{"formula": "hcp Al", "sg": "P63/mmc", "case": "neutral Al vacancy, 48-atom cell", "xc": "DFT (PBE)", "remark": "doubtful", "density of states within about 0.4 eV of the Fermi energy [states/eV per atom]": 0.424}
{"formula": "Al₂PAs", "sg": "No. 160", "case": "(112̄0) surface plane, 6.0 Å film", "xc": "revPBE+D3(BJ)", "remark": "doubtful: it includes the strain energy of another functional's geometry", "surface energy γ [J m-2]": 1.23}
{"formula": "GeSi9", "sg": "R3m", "case": "As substituting for Si (site 4 of 9), 1 in 27", "xc": "DFT (PBE)", "energy of substitution [eV]": 0.56}
{"formula": "GeSi₅", "sg": "No. 44", "case": "(100) surface plane, 3.9 Å film, hydrogen-capped", "xc": "HSE06@PBE", "ionisation energy [eV]": 5.52}
{"formula": "IrTiSi₂", "sg": "No. 26", "case": "(010) surface plane, 4.7 Å film", "xc": "r2SCAN meta-GGA", "E_vac − E_F [eV]": 4.89}
{"formula": "Al₃P₂As", "sg": "No. 119", "case": "(100) surface plane, 5.9 Å film", "xc": "HSE06@PBE", "calculated E_gap [eV]": 1.03}
{"formula": "Bi6Sb2Se11S", "case": "sheet", "xc": "DFT (PBEsol)", "⟨d_NN⟩ [Å]": 2.811, "separation of the outermost nuclei along the surface normal [Å]": 6.989, "cell length a [Å]": 8.136, "lattice parameter b [Å]": 14.10, "average nearest-neighbor distance around Se (CN = 3) [Å]": 2.894, "average nearest-neighbor distance around S (CN = 3) [Å]": 2.702}
{"formula": "B₃BiAsSb", "sg": "No. 156", "case": "(112̄0) surface plane, 5.5 Å film", "xc": "DFT (PBE)", "remark": "doubtful: it includes the strain energy of another functional's geometry", "surface energy γ [J m-2]": 0.89}
{"formula": "anatase hafnium oxide", "sg": "No. 141", "case": "(001) surface plane, 10.6 Å film", "observed": "HfO2 (phase not stated): electron affinity = 2.5 eV", "xc": "DFT (PBE)", "EA [eV]": 2.35}
{"formula": "Si4SnGe3", "sg": "Pm-3m", "xc": "GFN1-xTB (tight binding)", "volume per atom [Å³ per atom]": 18.8}
{"formula": "Ru₄Ge₃Si", "sg": "No. 146", "case": "cobalt atom occupying a ruthenium lattice site (Co_Ru) (next to 6 Ge, 6 Ru and 1 Si), 1 in 16", "xc": "AM05", "cell spin magnetic moment [μB]": 1.085, "largest atomic spin magnetic moment [μB]": 0.786}
{"formula": "Al2AsBi", "sg": "P3m1", "case": "(11-20) surface, 8.5 Å film", "xc": "MACE-MPA-0 (machine-learned potential)", "surface energy γ [J m-2]": 0.30}